First-principles data

Task: estimate the HISS result for V_O defect in the interface region of a-Al2O3 on a-InGa3Zn2O8 (at a depth of 1.2 Å in amorphous Al2O3 from interface 1) (remark: one site in one model; one charge is only metastable; a nearby site is lower; a lower state of another sort isn't counted; includes a wider rearrangement of the stack; a lower structure may be missing; the same calculation in HSE06 missed its lab check).
Answer: (+2/+1) charge transition level above the a-InGa3Zn2O8 VBM 4.20 eV

Q: What does TASK give for V_O with added H near the a-HfO2/a-InGa3Zn2O8 interface (at a depth of 2.0 Å in amorphous HfO2 from interface 1) (remark: one site in one model; one charge is only metastable; the passivant doesn't stay bonded at the defect; includes a wider rearrangement of the stack; the same calculation in HSE06 missed its lab check)?
A: The (+3/+1) charge transition level above the a-InGa3Zn2O8 VBM is 3.41 eV.